First-principles data

A substitutional manganese impurity at the hafnium site (MnHf) in monoclinic HfO2 (space group P2_1/c, #14) (charge 0, spin 3/2, about C1 symmetry, nucleus: O with 1 Mn at 1.86 Å and 2 Hf at 2.08 to 2.09 Å, 1.86 Å from the atom with the most spin) was studied in r²SCAN on HSE06 geometries (remark: in a test radical the isotropic part was over 25% off the all-electron value), where its ¹⁷O Fermi contact term equals -0.50 MHz and its electron–nuclear dipolar coupling constant T for ¹⁷O (A∥ = A_iso + 2T) equals 4.60 MHz.
Within PBEsol on HSE06 geometries, a substitutional antimony impurity at the aluminum site (SbAl) in α-Al2O3 (space group R-3c, #167) (charge +1, spin 1/2, about C3 symmetry, nucleus: O with 3 Al at 1.89 to 2.03 Å and 1 Sb at 2.11 Å, 2.11 Å from the atom with the most spin, mean of 3 alike) (remark: this charge is never the stable one) is found to have a ¹⁷O Fermi contact term of -28.7 MHz, an electron–nuclear dipolar coupling constant T for ¹⁷O (A∥ = A_iso + 2T) of -8.15 MHz, a nuclear quadrupole coupling constant of ¹⁷O of 2.53 MHz and a net unpaired spin inside the atomic Voronoi polyhedron of 0.049 electrons.